DFT results

crystal  case  theory  remark  trap energy ET − EV for the +4/+2 transition, with respect to the a-In₂O₃ valence band [eV]
oxygen vacancy with 2 incorporated hydrogen atoms near the interface of amorphous HfO₂ on amorphous In₂O₃  1.0 Å from interface 1 on the amorphous HfO₂ side  HISS  one site in one model; one charge is only metastable; the passivant doesn't stay bonded at the defect; the same calculation in HSE06 missed its lab check  2.98